Calculated properties

r²SCAN+rVV10 predicts that melt-quenched amorphous Al-Si-B-Mg-O-N (cation ratio Al:Si:B:Mg = 44:26:18:12, N/(N+O) = 0.08) (remark: a learned potential made the glass) has an average BEC of Al of 2.75 e, an average BEC of B of 2.06 e, an average BEC of Mg of 2.07 e, an average BEC of N of -1.99 e, an average BEC of O of -1.73 e and an average BEC of Si of 3.15 e. r²SCAN+rVV10 predicts that amorphous Hf93Al7 oxynitride with 50% N (remark: a learned potential made the glass) has an average BEC of Al of 2.96 e, an average BEC of Hf of 4.88 e, an average BEC of N of -3.31 e and an average BEC of O of -2.71 e. r²SCAN+rVV10 predicts that amorphous Ti40La34Al26 oxide (remark: a learned potential made the glass) has an average BEC of Al of 2.96 e, an average BEC of La of 4.25 e, an average BEC of O of -2.35 e and an average BEC of Ti of 4.44 e. r²SCAN+rVV10 gives melt-quenched amorphous Al-Hf-O-N (cation ratio Al:Hf = 57:43, N/(N+O) = 0.05) (remark: a learned potential made the glass) an average BEC of Al of 2.92 e, an average BEC of Hf of 4.67 e, an average BEC of N of -2.63 e and an average BEC of O of -2.17 e. r²SCAN+rVV10 gives melt-quenched amorphous NbAlLaO$_x$ (Nb:Al:La = 37:35:28) (remark: a learned potential made the glass) an average BEC of Al of 3.03 e, an average BEC of La of 4.30 e, an average BEC of Nb of 5.36 e and an average BEC of O of -2.27 e. r²SCAN+rVV10 gives melt-quenched amorphous InSnSiO$_x$ (In:Sn:Si = 40:34:26) (remark: a learned potential made the glass) an average BEC of In of 3.31 e, an average BEC of O of -1.97 e, an average BEC of Si of 3.33 e and an average BEC of Sn of 4.00 e. r²SCAN+rVV10 predicts that amorphous Si71P18Ca11 oxide (remark: a learned potential made the glass) has an average BEC of Ca of 2.36 e, an average BEC of O of -1.60 e, an average BEC of P of 3.39 e and an average BEC of Si of 3.26 e. r²SCAN+rVV10 gives amorphous Al67Si17La16 oxide (remark: a learned potential made the glass) an average BEC of Al of 2.73 e, an average BEC of La of 3.95 e, an average BEC of O of -1.89 e and an average BEC of Si of 3.14 e.